Calculated properties

At the SevenNet-l3i5 (machine-learned potential) level, Na2TlPO4 (I-42m) shows a bulk modulus B of 48 GPa.

According to PET-MAD-S 1.6 (machine-learned potential), Ti4ZnGeC2 (P-6m2) has a bulk modulus B of 139 GPa.

According to DFT-PBEsol, Ti3Ir2Pd (#123) has a bulk modulus B of 216 GPa.

At the DFT-PBEsol level, Y2Ti2Ga2B (#12) shows a bulk modulus B of 86 GPa.

At the SevenNet-0 (machine-learned potential) level, La3NdS4F4 (#107) shows a bulk modulus B of 88 GPa.

At the DFT-PBEsol level, Ti4Ir3 (#2) shows a bulk modulus B of 225 GPa.

According to PET-OMAD-S (machine-learned potential), YHfIr2 (#123) has a bulk modulus B of 161 GPa.

At the GFN1-xTB (tight binding) level, Sn2Si5C (#82) shows a bulk modulus B of 100 GPa.

According to DFT-r2SCAN, Nb6CoRh (#200) has a bulk modulus B of 208 GPa.

At the Stillinger-Weber (force field) level, ordered Cd0.8Zn0.2Se0.2Te0.8 (#160) shows a bulk modulus B of 47 GPa.

At the DFT-PBEsol level, IrRhCo2 (#119) shows a bulk modulus B of 276 GPa.

According to PET-OMAD-S (machine-learned potential), SrMg2Rh (#63) has a bulk modulus B of 41 GPa.